{"formula": "Zn4SeS3", "sg": "P-43m, #215", "case": "nitrogen replacing sulfur, an ordered alloy", "xc": "DD-RSH-CAM", "nearest-neighbor N-Zn distance (charge state 0) [Å]": 2.03, "displacement of N from the lattice site in charge state 0 [Å]": 0.06, "nearest-neighbor N-Zn distance (charge state -1) [Å]": 1.95, "displacement of N from the lattice site in charge state -1 [Å]": 0.00}